Simulation summary

orthorhombic bismuth metasilicate (Cmc21) by a learned potential, on slabs that it relaxed and DFT didn't → mean surface energy of the equilibrium shape, from slabs that a learned potential relaxed and DFT didn't 1.03 J/m², share of the equilibrium shape on its main form of face, from slabs that a learned potential relaxed and DFT didn't 21 %, flatness of the equilibrium shape, from slabs that a learned potential relaxed and DFT didn't 1.05, elongation of the equilibrium shape, from slabs that a learned potential relaxed and DFT didn't 1.12, sphericity of the equilibrium shape, from slabs that a learned potential relaxed and DFT didn't 0.96
CuAu-ordered Ga2SbAs (P-4m2), (112) surface by r2SCAN+rVV10 → surface energy 0.7 J/m2
YFe2GaC(100) surface (Cmcm) by r2SCAN → surface energy 2.0 J/m2
Mn2FeWO6 (R3) by r2SCAN → largest atomic moment 4.05 μB, magnetisation 0.42 T, lead of parallel spins over the best other order -58 meV per magnetic atom
NaTa4O8 (Cm) by r2SCAN → volume 12 Å³/atom
ScPt2In2 (P-3m1), neutral Sc vacancy, Sc-rich by r2SCAN → formation energy 3.5 eV
Co2Ga2Ge(0001) surface (P-3m1), treated as non-magnetic by r2SCAN+rVV10 → work function 4.8 eV
Mg2SnSe4 (Pnma), (100) surface by r2SCAN+rVV10 → ionization potential 6.5 eV
K2TeBr2Cl4 (I4/m) by G0W0 from r2SCAN (with r2SCAN's spin-orbit coupling added) → calculated least direct gap by G0W0 with spin-orbit coupling 4.29 eV, calculated excess of the least direct gap over the band gap by G0W0 with spin-orbit coupling 0.38 eV
Hg8Cd7SbO16(120) surface (C2/m) by r2SCAN → surface energy 0.5 J/m2
Ag2GaAlS4 (I-4) by G0W0 with spin-orbit coupling → calculated band gap 2.9 eV
NpRuGa2(20-1) surface (P21/m) by r2SCAN → surface energy 1.4 J/m2